crystal  symmetry  system  method  remark  result  expt.
SrCoO6Br  P312  -0.5% strain applied along the [0001] axis  HSE06+BSE  -  Eb (lowest direct exciton) 1.075 eV; E_opt (first bright exciton) 2.252 eV  -
Bi2WO6  Aea2  -  HSE06+BSE  -  Eb (lowest direct exciton) 0.406 eV; refractive index at λ = 589 nm from the Bethe–Salpeter equation 2.475  -
ScSi2TaO8  I-4  -  HSE06+BSE  -  Eb (lowest direct exciton) 0.906 eV; E_opt (first bright exciton) 4.353 eV; refractive index at λ = 589 nm from the Bethe–Salpeter equation 2.188  -
LaSO3Cl  P21/m  -  HSE06+BSE  doubtful  Eb (lowest direct exciton) 1.504 eV; E_opt (first bright exciton) 4.767 eV; refractive index at λ = 589 nm from the Bethe–Salpeter equation 1.759  -
ZnSiO3 (zinc metasilicate)  Amm2  lattice parameters set to ZnGeO3 values  HSE06+BSE  -  Eb (lowest direct exciton) 0.898 eV; refractive index at λ = 589 nm from the Bethe–Salpeter equation 1.737  unstrained ZnSiO3 (amorphous): refractive index = 1.65 (at 589 nm)
BaGeF6  Fm-3m  on the lattice of BaSnF6  HSE06+BSE  -  Eb (lowest direct exciton) 3.251 eV; E_opt (first bright exciton) 5.846 eV; refractive index at λ = 589 nm from the Bethe–Salpeter equation 1.391  -
α-cristobalite silicon dioxide  -  -  HSE06+BSE  -  Eb (lowest direct exciton) 1.325 eV; refractive index at λ = 589 nm from the Bethe–Salpeter equation 1.547  refractive index = 1.484 (α-cristobalite, at 589.2 nm); SiO2 (α-quartz, P3121): exciton binding energy = 0.6 eV (single crystal, approximate, absorption edge minus first exciton peak)
SiGeO4  Cc  (001) biaxial strain, ε∥ = +1.6%, ε⊥ = 0  HSE06+BSE  -  Eb (lowest direct exciton) 1.409 eV; refractive index at λ = 589 nm from the Bethe–Salpeter equation 1.606  -
BaCaSnF8  Cm  -  HSE06+BSE  -  Eb (lowest direct exciton) 1.587 eV; E_opt (first bright exciton) 5.325 eV; refractive index at λ = 589 nm from the Bethe–Salpeter equation 1.537  -
elpasolite Cs2NaYF6  Fm-3m  -  G0W0+BSE  -  Eb (lowest direct exciton) 1.702 eV; E_opt (first bright exciton) 9.080 eV; refractive index at λ = 589 nm from the Bethe–Salpeter equation 1.534  -
SrO3  Aea2  at 15 GPa  HSE06+BSE  -  Eb (lowest direct exciton) 2.165 eV  -
AgGaC4N4  P-43m  -  HSE06+BSE  -  Eb (lowest direct exciton) 1.983 eV; E_opt (first bright exciton) 3.989 eV; refractive index at λ = 589 nm from the Bethe–Salpeter equation 1.664  -
beta-HfMo2O8  C2/c  -  HSE06+BSE  -  Eb (lowest direct exciton) 0.946 eV; E_opt (first bright exciton) 3.936 eV; refractive index at λ = 589 nm from the Bethe–Salpeter equation 2.299  -
LaH2Br  R-3m  P = 3 GPa  HSE06+BSE  doubtful  Eb (lowest direct exciton) 0.488 eV; E_opt (first bright exciton) 3.263 eV; refractive index at λ = 589 nm from the Bethe–Salpeter equation 2.395  -
HfO2  Pca21  -  HSE06+BSE  -  Eb (lowest direct exciton) 0.583 eV; E_opt (first bright exciton) 5.676 eV; refractive index at λ = 589 nm from the Bethe–Salpeter equation 2.254  HfO2 (phase not stated): refractive index = 1.95 (infrared)
MgSO4 (magnesium sulphate)  I4_1/amd  -  HSE06+BSE  -  Eb (lowest direct exciton) 1.214 eV; refractive index at λ = 589 nm from the Bethe–Salpeter equation 1.727  MgSO4 (phase not stated): refractive index = 1.56 (293 K)